Computed values

crystal & space group & system & functional & result \\
\hline
orthorhombic NiPtCoW & Pmmm & +0.8% biaxial strain in the (001) plane & PBEsol & largest W–ligand distance in the first coordination shell 2.679 angstrom; strain perpendicular to the (001) plane -0.831 % \\
monoclinic W7Ta & C2/m & -2.25% biaxial strain in the (001) plane & PBEsol & largest W–ligand distance in the first coordination shell 2.804 angstrom; strain perpendicular to the (001) plane 2.251 % \\
orthorhombic AlW2N3 & Immm & at 4 GPa & PBEsol & largest W–ligand distance in the first coordination shell 2.255 angstrom; relative change in volume ΔV/V0 -1.119 % \\
orthorhombic MoW3Si8 & Cmmm & +1% biaxial strain in the (100) plane & r²SCAN & largest W–ligand distance in the first coordination shell 2.644 angstrom; strain perpendicular to the (100) plane -0.330 % \\
WMoS2Se2 & Pm & -3% biaxial strain in the (001) plane & r2SCAN+D3(BJ) & largest W–ligand distance in the first coordination shell 2.510 angstrom; strain perpendicular to the (001) plane 1.709 % \\
orthorhombic WHfO5 & Pmn21 & - & PBE & largest W–ligand distance in the first coordination shell 2.168 angstrom \\
orthorhombic PdWSi & Pnma & +2% biaxial strain in the (001) plane & PBE & largest W–ligand distance in the first coordination shell 3.241 angstrom; strain perpendicular to the (001) plane -1.930 % \\
TaNbW2C4 & P2/m & -0.5% biaxial strain in the (100) plane & r²SCAN & largest W–ligand distance in the first coordination shell 2.197 angstrom; strain perpendicular to the (100) plane 0.435 % \\
orthorhombic W5GeSi9 & Fmm2 & - & PBE & largest W–ligand distance in the first coordination shell 2.677 angstrom \\
monoclinic Mo2W3 & C2/m & +1.6% biaxial strain in the (001) plane & r²SCAN & largest W–ligand distance in the first coordination shell 2.781 angstrom; strain perpendicular to the (001) plane -1.204 % \\
orthorhombic MoWC2 & Pmm2 & - & r²SCAN & largest W–ligand distance in the first coordination shell 2.197 angstrom \\
monoclinic WTa2C3 & C2/m & at 5 GPa & PBEsol & largest W–ligand distance in the first coordination shell 2.184 angstrom; relative change in volume ΔV/V0 -1.353 % \\
WMo & Pmm2 & -2.4% uniaxial strain along [010] & PBEsol & largest W–ligand distance in the first coordination shell 2.748 angstrom; mean lateral strain ε_lat 0.793 % \\
NbWO4 & Cmmm & -1.2% biaxial strain in the (001) plane & PBE & largest W–ligand distance in the first coordination shell 2.048 angstrom; strain perpendicular to the (001) plane 1.068 % \\
orthorhombic ReNb2WS8 & Pmm2 & -2% biaxial strain in the (001) plane & r2SCAN+D3(BJ) & largest W–ligand distance in the first coordination shell 2.406 angstrom; strain perpendicular to the (001) plane 0.595 % \\
monoclinic W4VGe3Si7 & Cm & -1.2% biaxial strain in the (100) plane & PBEsol & largest W–ligand distance in the first coordination shell 2.776 angstrom; strain perpendicular to the (100) plane 0.429 % \\
monoclinic Mo2W2SeS7 & Cm & +2% biaxial strain in the (100) plane & PBE+D3(BJ) & largest W–ligand distance in the first coordination shell 2.541 angstrom; strain perpendicular to the (100) plane -0.669 % \\
wolframite nickel tungsten oxide & - & -0.75% uniaxial strain along [001] & PBEsol & largest W–ligand distance in the first coordination shell 2.105 angstrom; mean lateral strain ε_lat 0.244 % \\
monoclinic MoWS3Se & Cm & -1% biaxial strain in the (100) plane & PBE+D3(BJ) & largest W–ligand distance in the first coordination shell 2.522 angstrom; strain perpendicular to the (100) plane 0.355 % \\
orthorhombic TiWGe2 & Pmm2 & -1.5% uniaxial strain along [001] & r²SCAN & largest W–ligand distance in the first coordination shell 3.144 angstrom; mean lateral strain ε_lat 0.457 % \\
monoclinic MoWSi4 & C2/m & -1% uniaxial strain along [100] & PBEsol & largest W–ligand distance in the first coordination shell 2.612 angstrom; mean lateral strain ε_lat 0.178 % \\
W2MoSi6 & C2/m & -0.5% biaxial strain in the (001) plane & PBEsol & largest W–ligand distance in the first coordination shell 2.618 angstrom; strain perpendicular to the (001) plane 0.180 % \\
orthorhombic TiWO4 & Pmmm & +1.5% biaxial strain in the (100) plane & r²SCAN & largest W–ligand distance in the first coordination shell 2.043 angstrom; strain perpendicular to the (100) plane -1.316 % \\
monoclinic W3Nb3C5 & Cm & +2.4% uniaxial strain along [100] & PBE & largest W–ligand distance in the first coordination shell 2.243 angstrom; mean lateral strain ε_lat -0.605 % \\